Calculated properties

* freestanding (-111)-oriented monoclinic Hf0.5Zr0.5O2 (P21/c) thin film with a thickness of 6 cation layers, Hf/Zr alternating planes, non-passivated, 1 Ba_Hf and 1 V_O in each 44 Å² cell, dopants placed in the second cation layer: r2SCAN on r2SCAN+rVV10 geometries (remark: not checked against measurements) E_sol(Ba) per Ba, rocksalt BaO absorbed, monoclinic HfO2 expelled 1.706 eV per Ba, change in the vacuum level difference across the slab relative to the undoped slab (surface closer to the dopants minus surface farther away) -0.61 eV
* bare Al(111), Cl atom (bonded to Mo) of intact adsorbed MoCl5, coverage 0.91 per nm²: r2SCAN on r2SCAN+rVV10 geometries (remark: may be in another magnetic state; a charge-transfer final state, so the main line may lie higher) Bader charge of Cl with the core hole (hole charge included) 0.01 e, core-hole-induced increase in the adsorbate's Bader electron count (overestimates CT) 0.83
* hafnium dioxide (Pca21, orthorhombic), (Y_Hf–Si_Hf) defect complex, charge -1, C1 symmetry, atom: the defect's Si, with 4 O as neighbours: DFT (r2SCAN) Einstein frequency along the stiffest axis (all other atoms fixed) 588 cm-1, ν̃_E (intermediate-stiffness axis, all other atoms fixed) 566 cm-1, Einstein-oscillator wavenumber ν̃_E for one atom vibrating along its axis of smallest force constant in an otherwise rigid lattice 475 cm-1
* AlH3(N(CH3)3) adsorbed on Al/Cu-terminated θ-CuAl2(101): detailed balance with unit sticking on optB88-vdW//rev-vdW-DF2 (remark: the same calculation in rev-vdW-DF2 missed its lab check on binding energies; a bond is so stretched that an adsorbate may be little more than its pieces) log10(k_des/s⁻¹) at 200 °C 5.6, log10(k_des/s⁻¹) at 300 °C 7.6, log10(k_des/s⁻¹) at 400 °C 9.0
* nickel monosilicide (Pnma, orthorhombic), W randomly substituted for Ni, concentration 6% on the nickel sublattice, 3.1 per 100 sites overall, frozen ions, orientationally averaged: LDA + Kubo-Greenwood on PBEsol geometries electrical resistivity in the T → 0 limit 76.6 micro-ohm cm, ratio of residual resistivity ρ0 to defect content 25 μΩ cm per % of sites
* a single Fe adatom at an A step (with a square microfacet) of Cu(111): transition-state theory on r2SCAN+rVV10 (remark: this method missed its lab check on barriers) hopping rate per path along the step edge, at its foot, at 25 °C 6.2e+07 s⁻¹, hopping rate per path along the step edge, at its foot, at 100 °C 5.4e+08 s⁻¹, hopping rate per path along the step edge, at its foot, at 250 °C 6.4e+09 s⁻¹, hopping rate per path along the step edge, at its foot, at 400 °C 2.5e+10 s⁻¹
* cubic BN (F-43m) doped with C on 1.56% of the N sites (1.3×10²¹ cm⁻³), periodic dopant array, charge state q = 0, cell fixed to the undoped r2SCAN lattice, local symmetry 3m, no SOC: DFT (r2SCAN) (remark: not checked against measurements; another form is close in energy, and other methods may prefer it) theoretical ⟨E⟩ − Ev of the minority-spin impurity band in the bandgap 0.58 eV, theoretical bottom of the dopant-induced minority-spin band in the bandgap, referenced to the top of the valence band 0.30 eV, theoretical height of the minority-spin in-gap dopant band top above the VB edge 0.82 eV, occupation of the minority-spin impurity band in the band gap 0.0 %, degree of localisation on C of the minority-spin impurity band in the gap 25 %, percentage of the dopant-induced minority-spin band in the gap residing on the atoms next to carbon 20 %
* Y,Nb-codoped polar orthorhombic HfO2 (Pca2₁) with 6.25% Y and 6.25% Nb on the cation sites, (001) film, 0% biaxial strain, one Hf28Y2Nb2O64 SQS, lowest-barrier unconstrained switching path found, 32 f.u.: HSE06 on r2SCAN+rVV10 geometries theoretical band-gap energy (at the transition state) 4.7 eV
* hydroxyl-terminated α-Al2O3(0001) (15.3 μ-OH/nm²), band of the O-H stretch of weakly hydrogen-bonded OH bonded to two Al (one mode per cell) at the reacting site before the step O-MoCl4* + H2O → O-MoCl3(OH)* + HCl (earlier: MoCl5 binds at O-H and loses Cl as HCl), 1.4 nm² surface cell: r2SCAN+rVV10 (remark: not checked against measurements) infrared band strength per cell for out-of-plane polarisation 120 km/mol
* bare β-Ga2O3(010), ordered monolayer of the alcohol C18H38O (R-OH → RO* + H*, R = octadecyl, H* on a surface anion), 2.91 molecules per nm², 2 per cell: BEEF-vdW on rev-vdW-DF2 geometries (remark: this kind of calculation missed its lab check; such changes were mostly too negative) work function shift ΔΦ on coating (vacuum-level step, excluding band bending) -1.37 eV
* wurtzite AlN (P63mc), S on N's site next to Si on Al's site, charge +1, spin 1/2, about Cs symmetry, nucleus: S with 3 Al at 2.23 to 2.27 Å and 1 Si at 2.30 Å, part of the defect, 2.3 Å from the atom with the most spin: hybrid DFT (HSE06) quadrupole coupling constant (QCC) eQV_zz/h for sulfur-33 -4.08 MHz, η_EFG 0.07, spin density integrated over the atom's Voronoi cell 0.006 electrons, p-orbital spin population in the atom's PAW sphere 0.001 electrons, d-orbital spin population in the atom's PAW sphere 0.001 electrons
* α-cristobalite SiO2(101) surface with 4.9 single silanol groups per nm², band of the symmetric C-H stretch of CH2 bonded to two C (mixed with the C-H stretch of CH2 bonded to two C; one mode per cell) at the reacting site after the step O-H* + Ir(MeCp)(chd) → O-Ir(chd)* + MeCpH (chd = 1,3-cyclohexadiene), 1.6 nm² surface cell: rev-vdW-DF2 (remark: not checked against measurements; the product may have lower forms) infrared band strength per cell for out-of-plane polarisation 1.4 km/mol
* interfacial Hf in the Cu(111)/Ta-TaN(0001) coincidence interface (Ta-terminated TaN, WC structure type), interfacial solute density of one atom per 0.66 nm², 4:3 surface cells in coincidence at 30°, TaN side strained by -0.6% and -0.6%: DFT (r2SCAN) (remark: not checked against measurements; an idealized interface, with no sites tried inside the TaN; the host has moments that may be an artifact; the conductor would break within itself first) free-surface segregation energy, solute on the TaN fracture surface, referenced to a substitutional site in bulk copper (negative if bound) 0.07 eV
* amorphous In-Ga mixed oxide with a molar In-to-Ga ratio of 1:1, hydroxyl's O at interstitial H (charge +1): LAK with a full core hole on r2SCAN geometries (remark: such values missed their lab check; a learned potential made the glass; some sites include a lasting rearrangement of the glass) mean O K-edge absorption onset over 32 sites (cross-section threshold 0.25 Mb, 1 eV broadening, calibrated to the measured ZnO peak) 533.45 eV, 32-site minimum of the O K-shell photoabsorption threshold Eth (0.25 Mb crossing, 1 eV smearing, calibrated to the experimental ZnO peak position) 532.39 eV, max E_onset of the O K edge (32 sites, σ_abs = 0.25 Mb, broadening 1 eV, aligned to exp. ZnO peak) 534.33 eV, O K-edge NEXAFS onset scatter (1σ, N = 32 sites) 0.41 eV, mean O K-edge NEXAFS onset of the 5 sites having 2 In as bonded neighbours (threshold of 0.25 Mb, spectra broadened by 1 eV and calibrated to the experimental peak of ZnO) 533.03 eV, onset energy of oxygen K-shell absorption (0.25 Mb crossing, 1 eV spectral broadening, calibrated with the measured ZnO peak, average of the 9 atoms with bonds to 2 In and 1 Ga) 533.67 eV
* magnesia, (V_O–Ti_Mg) defect complex, charge +1, spin 1/2, about C2v symmetry, nucleus: O with 5 Mg at 2.11 to 2.12 Å and 1 Ti at 2.13 Å, 2.13 Å from the atom with the most spin: r2SCAN on HSE06 geometries (remark: the sign means little, as η is near 1) ¹⁷O nuclear quadrupole coupling e²Qq/h 0.72 MHz
* germanium, (As_Ge–As_Ge) defect complex, global-minimum configuration found for each charge state: hybrid DFT (HSE06) relaxation volume in charge state 0 5.3 Å^3, biaxial strain coefficient of the formation energy, (001) plane, tensile strain positive, charge state q = 0 -31 meV/%, rate of change of the formation energy with uniaxial-stress tensile strain along [110], q = 0, lowest value over orientations -39 meV/%, maximum ∂E_form/∂ε over orientations, uniaxial tension along [110] with lateral relaxation, charge state 0 9 meV/%
* beta-trisilicon tetranitride, (C_N–Al_Si) defect complex, global-minimum configuration found for each charge state: DD-r2SCAN (remark: the supercell may bias an open shell's anisotropy; not checked against measurements) algebraically smallest eigenvalue of Pij, the elastic dipole tensor, in the +1 charge state with EF at the valence-band edge (positive if the crystal expands) -4.4 eV, intermediate principal component of the defect elastic dipole in charge state +1, Fermi energy at the valence-band maximum, positive for a defect that expands the host 12.9 eV, largest principal value of the elastic dipole tensor in charge state +1 with the Fermi level at the VBM (positive for lattice expansion) 19.3 eV
* C2H2(ad) → 2 CH(ad) on Si-terminated Mo3Si(110), precovered with 17.7 Si per nm², supercell area of 1.35 nm²: harmonic transition-state theory on rev-vdW-DF2 (remark: this method missed its lab check on clean surfaces' barriers; the surface itself rearranges; the search may have missed a lower arrangement of the layer; the barrier may be too low, as DFT didn't follow the whole path) log₁₀ of the forward rate constant kf (s⁻¹) at 200 °C -1.8, log₁₀ of the forward rate constant kf (s⁻¹) at 300 °C 0.8, log₁₀ of the forward rate constant kf (s⁻¹) at 400 °C 2.7, reactive sticking coefficient at 300 °C (log10) 0.0
* SiH3SiH2 adsorbed on Si-terminated CoSi2(111) with 3.4 EtCp groups per nm² adsorbed beforehand, supercell area of 1.49 nm²: optB88-vdW//rev-vdW-DF2 (remark: the same calculation in rev-vdW-DF2 missed its lab check on clean surfaces; the layer has a lower arrangement that the search missed) formation energy (reference species: SiH4(g), H2(g)) -0.24 eV
* the reaction Ru(C2H5)Cp(CO)2* → Ru(C2H4)Cp(CO)2* + H* on Ru(10-15) precovered with 8.9 O per nm², 1.69 nm² cell: rev-vdW-DF2 (remark: this method missed its lab check on clean surfaces' barriers; the layer has a lower arrangement that the search missed; the layer rearranges into a higher form than its reference, and a lower one may exist; the search may have missed a lower arrangement of the layer; further bonds break past the saddle) TS energy vs. gas-phase reactant -0.54 eV
* zirconium orthosilicate (I41/amd, tetragonal), (N_O–F_O) defect complex, charge +1, spin 1/2, about Cs symmetry, nucleus: O with 1 Si at 1.63 Å and 2 Zr at 2.12 to 2.30 Å, 2.78 Å from the atom with the most spin, mean of 2 alike: DD-PBE0 on HSE06 geometries a_iso(¹⁷O) -10.2 MHz, axial component of the ¹⁷O hyperfine tensor, (A∥ − A_iso)/2 -4.43 MHz, ¹⁷O nuclear quadrupole coupling e²Qq/h -2.72 MHz, spin density integrated over the atom's Voronoi cell 0.025 electrons
* 5-atom Mo cluster on the bare m-WO3(001) surface, most stable isomer not lying flat on the surface: r2SCAN+rVV10 minimum Mo-Mo interatomic distance in the cluster 2.24 Å, shortest adsorbate–O(surface) distance 1.95 Å, net atomic charge summed over the cluster, Bader method 3.18 e, ms of the cluster (Hirshfeld, net) 1.9 μ_B, energy to detach the cluster from the support with its shape held frozen (positive if bound) 11.12 eV
* protonolysis reaction HfH3(CH3O)(g) + H2(g) → HfH4(g) + CH3OH(g): collision-limit rate theory on CCSD(T)//ωB97X-D3(BJ) (remark: the same calculation in ωB97M-V missed its lab check on rates; no saddle was found, and the real rate may be far lower) log10 k∞ at 100 °C (upper limit, k∞ in cm³ molecule⁻¹ s⁻¹) -39.7, log10 k∞ at 200 °C (upper limit, k∞ in cm³ molecule⁻¹ s⁻¹) -33.0, log10 k∞ at 300 °C (upper limit, k∞ in cm³ molecule⁻¹ s⁻¹) -28.6, log10 k∞ at 400 °C (upper limit, k∞ in cm³ molecule⁻¹ s⁻¹) -25.6
* the aqueous oxidation of the Si-H bond of Si(SiH3)2(OH)-H (a cluster model of silicon) by peracetic acid with HF, 3 further explicit waters, etchant at 1 mol/L, its parts already together, multistep oxidation: PBE0-D3(BJ)/SMD//B3LYP-D4 (remark: this method missed its lab check) activation free energy at 25 °C (largest rise from the reactants or any earlier minimum) 88.5 kJ/mol, log10 of the reaction rate per bond in 1/s from the Eyring equation at 25 °C with the preassociated etchant complex at 1 M -2.7
* wurtzite Al0.86B0.14N(0001) sandwiched between short-circuited Mo-terminated MoN(0001) electrodes, t = 8 cation planes, ordered alloy with the scarcer cation in zigzag chains, MoN (NiAs structure) with in-plane lattice set to the film's, uniformly polarized: r2SCAN+rVV10 (remark: not checked against measurements; the electrode is strained by up to 6.4%; an interface reacted) E⊥ in the film (normal to the film plane, negative if opposing P) 1.1 MV/cm
* gas-phase reaction Ru(C2H5)Cp(CO)2 + Si(OH)(OSiH3)3 → Ru(OSi(OSiH3)3)Cp(CO)2 + C2H6, second reactant: a molecular model of a lone silanol; surface modeled: silica: ωB97X-D3(BJ) ΔrS(298 K, 1 bar) -60.1 J/(mol K), zero-point vibrational energy contribution to the heat of reaction 0.5 kJ/mol
* amorphous SiOCN containing 11 atomic percent hydrogen (modeled as Si40O40N18C10H14), reaction Si-N + H2S → Si-SH + H-N of one molecule with one Si-N bond, for a single 1.72 Å bond selected for its low transition-state energy, attacked Si coordinated by 1 O and 3 N, leaving N by 1 H and 2 Si at 116° and 116° to that bond: r2SCAN on r2SCAN+rVV10 geometries (remark: the same calculation in r2SCAN+rVV10 missed its lab check on reaction energies; the glass is a bond-switching model; the attacked bond doesn't fully break) ΔEr with respect to the isolated gas molecule and the empty glass host (exothermic if < 0) 0.28 eV
* the gas-phase ligand exchange RuF5 + GeH4 → RuHF4 + GeH3F: CCSD(T)//ωB97X-D3(BJ) (remark: not checked against measurements) enthalpy change of the reaction at 298 K -150.7 kJ/mol
* transition state of the gas-phase protolysis Pt(MeCp)(CH3)2(NH2) + NH3 → Pt(MeCp)(CH3)(NH2)2 + CH4, on the singlet potential energy surface: ωB97X-D3(BJ) r(Pt–C) for the bond being broken 2.34 Å, order of the breaking platinum-carbon bond from Mayer analysis 0.45, r(H–N) for the bond being broken 1.39 Å, order of the breaking hydrogen-nitrogen bond from Mayer analysis 0.31, bond-forming Pt···N distance 2.08 Å, Pt–N Mayer bond order (forming bond) 0.65
* purple gold (Fm-3m, cubic), suspended 0.57 nm diameter [110]-oriented nanowire, 6 atoms per unit cell, composition Al4Au2: DFT (r2SCAN) (remark: partly reconstructed from the ideal cut; magnetic here, unlike the bulk, perhaps spuriously; another spin state competes) Fermi-level density of states D(EF) after broadening (EF lying in the energy gap) 0.0716 states/(eV atom)
* antipolar Pbca phase of ZrO2 with uncompensated oxygen vacancies at 1.56% of the oxygen sites, epitaxially matched to polar-phase (001) at -2% in-plane biaxial strain, oriented to minimize its own energy, Zr32O63 cell: HSE06 on r2SCAN+rVV10 geometries (remark: not checked against measurements) theoretical band-gap energy (counting any defect levels) 2.3 eV
* AlH2(Me-amd) adsorbed on Al-terminated Ni2Al3(10-11), Me-amd: N,N'-dimethylacetamidinate: rev-vdW-DF2 minimum Al(ads)-Al(surf) bond distance 2.54 Å, shortest N-Al distance (adsorbate N, surface Al) 2.00 Å, shortest C-Al distance (adsorbate C, surface Al) 2.08 Å, shortest H-Al distance (adsorbate H, surface Al) 1.75 Å, Al–N bond length in the adsorbate 2.00 Å, max. C-N bond length (adsorbate) 1.52 Å